{"compound": "CoSi2 (cobalt disilicide)", "space_group": "Fm-3m", "system": "copper atoms randomly occupying cobalt lattice sites, 36% of Co sites, equivalent to 12.1 per 100 total lattice sites", "method": "DFT-PBEsol", "density ρ [g/cm3]": 4.97, "volume change relative to the perfect crystal with the same number of lattice sites (uncertainty at least 0.5 percentage points) [%]": 3.9}
{"compound": "near-surface outward diffusion of atomic B in the Al-terminated NiAl(100) slab", "system": "1.5 B atoms/nm², from the lowest-energy site at a depth of 2.15–4.3 Å to the lowest-energy site within 2.15 Å below the surface", "method": "BEEF-vdW + harmonic transition-state theory on rescaled rev-vdW-DF2 geometries and vibrations", "remark": "not checked against measurements; run without spin, though it may be magnetic; a lower route may have been missed", "decimal logarithm of the rate constant k in reciprocal seconds at 200 °C": 10.6, "decimal logarithm of the rate constant k in reciprocal seconds at 300 °C": 11.0, "decimal logarithm of the rate constant k in reciprocal seconds at 400 °C": 11.3}
{"compound": "wurtzite AlN", "space_group": "P63mc", "system": "Zr on Al's site next to a vacancy of Al, charge -1, spin 1/2, about C1 symmetry, nucleus: Al with 4 N at 1.87 to 1.89 Å, 1.87 Å from the atom with the most spin", "method": "DD-PBE0 on HSE06 geometries", "remark": "the isotropic part lacks core polarization", "isotropic component of the aluminum-27 hyperfine interaction [MHz]": -29.3, "²⁷Al dipolar hyperfine coupling b (A∥ = a_iso + 2b) [MHz]": 1.33}
{"compound": "bare monoclinic HfO2(-111)", "system": "N atom (bonded to 2 C and Hf, and to Hf of the surface; N-C 1.47 Å, N-Hf 2.28 Å, N-surface Hf 2.29 Å) of intact adsorbed HfCp(NMe2)3, coverage 0.76 per nm²", "method": "HSE06 ΔSCF on r2SCAN+rVV10 geometries", "remark": "not checked against measurements", "core-level N 1s binding-energy shift relative to N bonded to 2 C and Hf in gaseous HfCp(NMe2)3, a mean over 3 such atoms [eV]": 0.13}
{"compound": "gaseous IrCp(NCMe)", "system": "name: (acetonitrile)(cyclopentadienyl)iridium", "method": "PBE0-D3(BJ)//ωB97X-D3(BJ)", "remark": "not checked against measurements; the ion may have a lower form", "adiabatic electron affinity [eV]": 0.55}
{"compound": "the Si adatom on Ni/Si-terminated δ-Ni2Si(001)", "system": "ideal cut, lowest-energy termination", "method": "RPBE + transition-state theory with r2SCAN vibrations", "remark": "the same calculation in r2SCAN missed its lab check on pure metals' adatoms; its lowest form is Ni vacancy plus Si adatom plus Ni adatom; this ideal face wouldn't be stable in equilibrium", "log10 of the defect diffusivity perpendicular to [010] in cm²/s at 300 °C": -7.8, "log10 of the mass-transfer surface diffusivity δs·Ds in cm^3/s across [010] at 100 °C, stoichiometric composition": -28.5, "log10 of the mass-transfer surface diffusivity δs·Ds in cm^3/s across [010] at 300 °C, stoichiometric composition": -21.8, "log10 of the mass-transfer surface diffusivity δs·Ds in cm^3/s across [010] at 400 °C, stoichiometric composition": -20.0}
{"compound": "Rh(CH2CHCH2)(CO)2 adsorbed on Si-terminated MnP-type RhSi(011) (axes b < a < c) precovered with 7.6 CH3 per nm²", "system": "1.58 nm² cell", "method": "rev-vdW-DF2", "remark": "this method missed its lab check on clean surfaces; the layer rearranges into a higher form than its reference, and a lower one may exist; the search may have missed a lower arrangement of the layer", "E_ads (negative if bound) [eV]": -0.79, "change in adsorbate binding energy from the clean surface (positive = weakened, negative = strengthened) [eV]": 2.03}
{"compound": "tetragonal strontium titanate", "system": "osmium incorporated on the titanium sublattice, spin magnetic moments of 0 and 1 μB in charge states +4 and +3, respectively", "method": "DFT-HSE06", "remark": "depends on the cell's size; may include a distortion of the host itself", "transition level (4+/3+) above Ev [eV]": 0.74, "transition level (4+/3+) below Ec [eV]": 2.62}
{"compound": "Ir impurity at the coincidence interface of (111)-oriented Cu and (0001)-oriented Ru", "system": "interfacial solute density of one atom per 0.72 nm², 13:12 surface cells in coincidence at 16.1°, ruthenium layer strained by -2.7% and -2.7%", "method": "DFT-r2SCAN", "remark": "not checked against measurements; an idealized interface, with no sites tried inside the Ru", "min E_seg vs. substitutional solute in bulk Cu (E_seg < 0: segregation favored) [eV]": -0.17}
{"compound": "Ga7AlAs8", "space_group": "F-43m", "system": "molybdenum interstitial, alloy with an ordered atomic arrangement", "method": "DFT-r2SCAN", "minimum Mo–Ga interatomic distance in charge state +2 [Å]": 2.56, "minimum Mo–Ga interatomic distance in charge state +1 [Å]": 2.53, "minimum Mo–Ga interatomic distance in charge state 0 [Å]": 2.52}
{"compound": "substitutional fluorine impurity (F_O) in amorphous In-Ga-Zn-O of composition In:Ga:Zn = 4:1:1", "system": "at an O site with original bond lengths of 1.85 and 1.87 Å (Ga–O) and 2.13 Å (In–O)", "method": "DD-PBE0", "remark": "a learned potential made the glass; not checked against measurements; one site in one model", "Fermi level, counted upwards from the conduction band minimum, at which the ion takes two electrons and parts into a neutral O vacancy and a distant ion (charge +1) [eV]": 0.56}
{"compound": "reduced-density amorphous InGaZnO4 (ρ = 4.75 g cm⁻³)", "system": "O atom (neighbours Ga at 1.86 Å (which has 4 O), Ga at 1.87 Å (4 O), In at 2.17 Å (5 O); 2.55 Å from the defect) at an O vacancy (charge +2; the missing O was bonded to 3 In and 1 Ga; nearest metals In at 2.0 Å, In at 2.2 Å, Ga at 2.4 Å, In at 2.8 Å and Zn at 3.6 Å)", "method": "LAK ΔSCF on r2SCAN geometries", "remark": "not checked against measurements; a learned potential made the glass; includes a lasting rearrangement of the glass; without the cell's charged background, about 0.2 eV higher per unit of positive charge", "oxygen 1s core-level binding energy minus its mean value in the film without defects [eV]": 0.61}
{"compound": "alpha-cristobalite SiO2 (101) surface carrying 4.9 × 10¹⁴ single silanols/cm²", "system": "gain peak (mostly the O-H stretch of hydrogen-bonded OH bonded to Si; the lower in wavenumber of 2 such) in the infrared difference spectrum (after less before, reacting groups only, field normal to the surface, 20 cm-1 line width) of the step Hf-O-H* + GaMe3 → Hf-O-GaMe2* + CH4 (earlier: HfCl4 binds at O-H and loses Cl as HCl, then H2O replaces the grafted group's Cl with OH, releasing HCl (three times)), lateral cell size 1.6 nm²", "method": "r2SCAN+rVV10", "remark": "not checked against measurements; the product may have lower forms", "increase in infrared intensity per cell (equivalent single line of the same height) [km/mol]": 410}
{"compound": "non-crystalline In–Ga–Zn oxide with [In]:[Ga]:[Zn] = 3:1:1", "system": "Ga atom (bonded to 4 O; 3.53 Å from the defect) at an O vacancy (charge +2; the missing O was bonded to 4 In; nearest metals In at 2.2 Å, In at 2.5 Å, In at 2.6 Å, In at 2.7 Å and In at 3.1 Å)", "method": "DFT-r2SCAN", "remark": "not checked against measurements; a learned potential made the glass; without the cell's charged background, about 0.2 eV higher per unit of positive charge; with the core hole its sign may differ", "Ga 1s binding energy shift in the initial-state approximation, relative to the Ga mean in the pristine film [eV]": 0.10, "initial-state Ga 1s core-level shift (CLS) from the same atom's binding energy in the pristine structure [eV]": 0.08}
{"compound": "p(2×2) asymmetric-dimer model of clean Ge(100)", "system": "one impact of a neutral 15 eV Ar atom, impact along the surface normal, target point offset 0.1 Å from the highest Ge, initial lateral distances 0.10 Å to top Ge and 1.87 Å to subsurface Ge (1.6 Å deep), substrate temperature 0 K, at the time of maximum force on the incident particle", "method": "r2SCAN molecular dynamics", "remark": "the slab is thin for this impact; one trajectory, not a mean", "projectile depth d below the host's uppermost atom (d < 0 above it) [Å]": -1.48}
{"compound": "SiHI2* on Si-terminated PtSi(011) (b < a < c) at a preadsorbed Si coverage of 15.8 nm⁻²", "system": "simulation cell of 1.58 nm² in the surface plane", "method": "rev-vdW-DF2", "remark": "the surface itself rearranges; the search may have missed a lower arrangement of the layer", "minimum Si-Si bond length between adsorbate and surface [Å]": 2.35, "iodine–silicon bond length in the adsorbate [Å]": 2.49, "silicon–hydrogen bond length in the adsorbate [Å]": 1.49}
{"compound": "the reaction Ru(CH3)Cp(CO)2* → Ru(CH3)(CO)2* + (Cp)* on Ru(0001) precovered with 6.3 CH3 per nm²", "system": "1.59 nm² cell", "method": "RPBE//rev-vdW-DF2", "remark": "the layer rearranges into a higher form than its reference, and a lower one may exist; the search may have missed a lower arrangement of the layer; a lower path may have been missed; only an estimate, as no saddle converged", "apparent activation barrier, referenced to the gas-phase reactant [eV]": 3.61}
{"compound": "amorphous indium-zinc oxide (5:1 In:Zn)", "system": "O atom (bonded to 4 In at 2.05 to 2.20 Å), no defects, quench #5", "method": "HSE06 on r2SCAN geometries", "remark": "such values missed their lab check; a learned potential made the glass", "¹⁷O quadrupolar coupling constant C_Q [MHz]": 2.87}
{"compound": "reaction Ta(cyclo[CCHCHCHCH])(CO)4* → Ta(CO)4* + cyclo[CCHCHCHCH]* on N-terminated ε-TaN(10-11)", "method": "harmonic transition-state theory on RPBE//rev-vdW-DF2", "remark": "an adsorbate's ring lies on the surface, and has nearly left its metal", "log10 of the forward rate constant in s⁻¹ at 200 °C": 7.2, "log10 of the forward rate constant in s⁻¹ at 300 °C": 8.1, "log10 of the forward rate constant in s⁻¹ at 400 °C": 8.8}
{"compound": "polar orthorhombic (Pca21) Hf0.5Zr0.5O2 with Sc on 3.12% of the cation sites and H on 1.56% of the anion sites", "system": "mechanically free, single Zr16Hf15ScO63H SQS, monodomain, long axis as 1, polarization as 3, sign of P taken from the fluorite reference", "method": "r2SCAN+rVV10", "clamped-ion piezoelectric constant e33 [C/m²]": 0.63, "internal-strain contribution to the piezoelectric constant e33 [C/m²]": -2.06, "elastic constant C33 without internal-strain relaxation [GPa]": 434}
{"compound": "gaseous SiH(OEt)2", "system": "name: diethoxohydridosilicon", "method": "binary-encounter-Bethe (BEB) theory on G0W0 levels//ωB97X-D3(BJ)", "remark": "not checked against measurements", "Maxwellian electron-impact ionization rate coefficient at Te = 2 eV [m³/s]": 4.7e-16, "Maxwellian electron-impact ionization rate coefficient at Te = 3 eV [m³/s]": 3.5e-15, "Maxwellian electron-impact ionization rate coefficient at Te = 5 eV [m³/s]": 2.3e-14, "Maxwellian electron-impact ionization rate coefficient at Te = 10 eV [m³/s]": 1.2e-13}
{"compound": "amorphous indium-gallium oxide (2:1 In:Ga)", "system": "In atom (bonded to 6 O; 3.81 Å from the defect) at an O vacancy holding two H (charge 0; as two H on metals; the missing O was bonded to 2 In and 2 Ga; nearest metals In at 1.9 Å, Ga at 2.1 Å, In at 2.1 Å, Ga at 2.9 Å and Ga at 3.4 Å)", "method": "DFT-r2SCAN", "remark": "such values missed their lab check, which had only other elements; a learned potential made the glass; includes a lasting rearrangement of the glass", "¹¹⁵In quadrupolar coupling constant C_Q [MHz]": 125, "asymmetry parameter of the nuclear quadrupole interaction": 0.73}
{"compound": "a-SiC:H with 42 at.% H (modeled as Si40C44H60)", "system": "reaction Si-CH3 + CH3OH → Si-OCH3 + CH4 of one molecule with one Si-CH3 bond, one 1.89 Å bond taken as a low-product site, its attacked Si bound to 4 C and its leaving C bound to 3 H and 1 Si at 104°, 109° and 122° to the bond", "method": "PBE0-D3(BJ) on r2SCAN+rVV10 geometries", "remark": "barely checked against measurements; the glass is a bond-switching model; probably about 0.2 eV too low, to judge by coupled cluster on molecules", "barrier height ΔE‡ relative to the infinitely separated molecule and glass [eV]": 2.36, "energy barrier relative to the most stable pre-reaction complex at the bond [eV]": 2.64}
{"compound": "bimolecular oxidative-addition reaction between IrH(PF3)3(g) and SiH2Cl2(g) producing IrH2(SiHCl2)(PF3)3(g)", "method": "ωB97X-D3(BJ)", "change in entropy from reactants to products at 298 K and 1 bar [J/(mol K)]": -194.5, "ZPE contribution to the enthalpy of reaction [kJ mol⁻¹]": 7.2}
{"compound": "alpha-alumina", "system": "aluminum-site vacancy adjacent to zinc incorporated on the aluminum sublattice, charge-state-specific ground-state geometry", "method": "DD-r2SCAN", "remark": "the pair may not be bound; the supercell may bias an open shell's anisotropy; not checked against measurements", "change in formation energy per unit tensile biaxial strain in the (001) plane for charge state -3 with the Fermi level at the valence band maximum [meV/%]": -496, "dE_f/dε for uniaxial stress ∥ [100] (ε > 0 in tension, q = -3, EF = E_VBM, min. over orientations) [meV/%]": -186, "max. dE_f/dε over orientations (uniaxial stress ∥ [100], tensile ε > 0, q = -3, EF = E_VBM) [meV/%]": -157}
{"compound": "VN (vanadium nitride)", "space_group": "P-6m2", "system": "diffusion of interstitial titanium", "method": "DFT-r2SCAN", "remark": "not checked against measurements; a lower path may be missing", "barrier to migration parallel to the (001) plane [eV]": 1.04, "solution energy at the highest saddle point, relative to bulk Ti [eV]": 9.94, "diffusion barrier between interstitial sites, excluding paths that rest on a host atom's site [eV]": 1.51}
{"compound": "aqueous H3PO4-mediated cleavage of Si-O in SiF3-OAl(OH)3⁻, a cluster mimicking Al silicate", "system": "microsolvated by 3 extra waters, 1 mol/L etchant, associative route", "method": "r2SCAN-D4/SMD//B3LYP-D4", "remark": "this method missed its lab check; the metal has fewer neighbors than in many solids, so may react far more easily than its film; the metal may hold too few waters; forms with a further bridge, which can be much lower, were left out", "maximum Gibbs energy rise from the reactants or any minimum to a later transition state at 25 °C [kJ mol⁻¹]": 44.3, "log10 of the Eyring rate constant per bond (s⁻¹) at 25 °C and 1 M etchant": 5.0}
{"compound": "an In dangling bond (backed by two P and one O) with added H near the interface of HfO2 on In-terminated InP(001)", "system": "1.0 Å into the InP from interface 2, the lower cation-terminated (001) face of InP against HfO2", "method": "DFT-r2SCAN", "remark": "one site in one model; a lower structure may be missing; not checked against measurements", "passivation energy referenced to molecular H2 (negative = exothermic, EF at mid-gap of InP) [eV]": 0.92}
{"compound": "one Mn atom on free-standing pristine monolayer h-BN, at 2% biaxial tension", "method": "HSE06+rVV10 on r2SCAN+rVV10 geometries", "remark": "not checked against measurements", "permeation barrier across the sheet, referenced to the landing site [eV]": 6.26}
{"compound": "polar orthorhombic (Pca21) ZrO2 with La on 6.25% of the cation sites and Cl on 3.12% of the anion sites", "system": "zero pressure, one Zr30La2O62Cl2 SQS", "method": "DFT-HSE06", "remark": "not checked against measurements", "unit-cell parameter a [Å]": 5.336, "lattice constant b [Å]": 5.126, "c-axis lattice constant [Å]": 5.150}
{"compound": "the reaction AlH2(N(CH3)2)* → AlH(N(CH3)2)* + H* on Al/Ru-terminated RuAl(110)", "method": "r2SCAN+rVV10//rev-vdW-DF2", "remark": "the same calculation in rev-vdW-DF2 missed its lab check; the slab's lower magnetic state isn't used", "reaction barrier measured from the adsorbed reactant [eV]": 0.05, "apparent activation barrier, referenced to the gas-phase reactant [eV]": -4.27}
{"compound": "a free-standing (100) film of 5 cation layers cut from tetragonal (P42/nmc) Hf0.5Zr0.5O2", "system": "indexed on a 3.6 × 3.6 × 5.2 Å cell, Hf and Zr in alternate planes, bare", "method": "r2SCAN+rVV10", "remark": "not checked against measurements; it may have no barrier to the lower form; only metastable", "γ_surf (mean of both faces) [J m⁻²]": 1.9, "ΔE_tot w.r.t. the bulk P21/c phase [meV per cation]": 972.9, "energy relative to the most stable structure found for this film [meV per cation]": 64, "absolute vacuum-level difference between the two surfaces [eV]": 0.00}